Calculations on the H_i–O_i complex in monoclinic HfO2 (μ_tot(q = +1) = 0 μB, μ_tot(q = 0) = 1 μB, q = 0 in a metastable atomic configuration) with r²SCAN (remark: one charge is never the lowest (negative U); the host also self-traps holes; from an extrapolated curve; such barriers missed their lab check, and real ones can be far lower) yield a classical h⁺ capture barrier (CCD curve crossing, q_initial = 0) of 0.09 eV and a Marcus activation energy for hole capture by the defect in charge state 0 of 0.15 eV.
With r²SCAN, we obtain for a substitutional Mn impurity at the Y site in cubic yttria (Y site with 6 O ligands, mean bond length 2.28 Å, net spin moment 3 μB when the charge is +1 and 4 μB when it is 0) (remark: from an extrapolated curve; such barriers missed their lab check, and real ones can be far lower) a classical barrier for electron capture at charge state +1 (configuration-coordinate diagram) of 0.47 eV.
With DD-r2SCAN, we obtain for P on Si's site next to a vacancy of N in beta-Si3N4 (P63/m) (on the N site with 3 Si neighbours at a mean 1.74 Å, net spin 0 μB at charge -2 and 1 μB at charge -3) (remark: a lower electronic state was found; it has rearranged away from the named sites; such barriers missed their lab check, and real ones can be far lower) a classical barrier for electron capture at charge state -2 (configuration-coordinate diagram) of 0.33 eV and a Marcus-theory energy barrier to electron capture, initial charge -2 of 0.16 eV.
With HSE06, we obtain for C on O's site in hexagonal La2O3 (P-3m1) (net spin 1 μB at charge +1 and 2 μB at charge 0, in a metastable form at charge 0) (remark: one charge is never the lowest (negative U); from an extrapolated curve; such barriers missed their lab check, and real ones can be far lower) a classical barrier for electron capture at charge state +1 (configuration-coordinate diagram) of 0.02 eV and a Marcus-theory energy barrier to electron capture, initial charge +1 of 0.02 eV.